Calculated properties

Y-Mn-Fe compound YMn8Fe4 [Cm], (20-1) surface, YFe2 termination above 2 Mn, Mn and Mn by r²SCAN -> work function 3.47 eV
Bi6TeO12(11-20) surface [R-3], Bi termination above O and O by r²SCAN -> tensile surface stress averaged over directions 0.3 N/m
Cu2BeSiS4 [I-42m], vacant S site by r2SCAN with HSE06 band edges -> transition level above valence band (+2/0) 0.07 eV, transition level below conduction band (+2/0) 2.64 eV, transition level above valence band (0/-1) 1.76 eV, transition level below conduction band (0/-1) 0.95 eV, transition level above valence band (-1/-2) 2.08 eV, transition level below conduction band (-1/-2) 0.63 eV
β-CoSO4(100) surface, O termination above S and 3 O, from the bulk band edges by r2SCAN+U -> electron affinity 5.90 eV
Cu2S [P43212], Er on Cu's site by HSE (remark: further charges may be stable; 4f levels left out) -> transition level above valence band (+2/0) 1.39 eV, transition level below conduction band (+2/0) 0.35 eV
2H-CuAlO2, Al self-interstitial, at the allowed chemical potentials that minimize its formation energy by r2SCAN with HSE06 band edges -> formation energy with Fermi level at valence band top (charge +3) 4.33 eV, formation energy with Fermi level at valence band top (charge +2) 5.61 eV, formation energy with Fermi level at valence band top (charge +1) 7.36 eV, formation energy with Fermi level at valence band top (charge 0) 10.00 eV, formation energy with Fermi level at valence band top (charge -1) 13.09 eV, formation energy with Fermi level at valence band top (charge -2) 16.77 eV
Tl3PS4(011) surface [Pnma], S termination above S, from the bulk band edges by HSE -> ionization potential 5.78 eV
barium yttrium cobalt oxide BaYCo2O5 [Pmma], (012) surface, half a plane of O termination above 2 O, 2 O, Co, Ba2Y2Co2, Co, 2 O, 2 O, 2 O and 2 O, from the bulk band edges by r²SCAN -> electron affinity 3.86 eV
magnesium zinc sulfide Mg2ZnS3 [Cc], Al substituting for Zn, at the allowed chemical potentials that minimize its formation energy by r2SCAN with HSE06 band edges (remark: further charges may be stable) -> formation energy with Fermi level at valence band top (charge +1) -2.56 eV, formation energy with Fermi level at valence band top (charge -1) 5.40 eV
K2GeAs2 [Ibam], C substituting for As by r2SCAN+rVV10 with HSE06 band edges -> unpaired electrons (charge 0) 1, unpaired electrons (charge -1) 0.00
ordered Sn0.25Ge0.75Te(01-12) surface [R3m], Sn termination above 2 Te and, on the other side, Ge termination above 2 Te by r2SCAN+rVV10 -> mean surface energy 0.54 J/m², mean tensile surface stress averaged over directions 0.5 N/m
BN [F-43m], O substituting for N by HSE -> metastable transition level above valence band (+1/0) 5.42 eV, metastable transition level below conduction band (+1/0) 0.37 eV, metastable transition level above valence band (0/-1) 5.40 eV, metastable transition level below conduction band (0/-1) 0.39 eV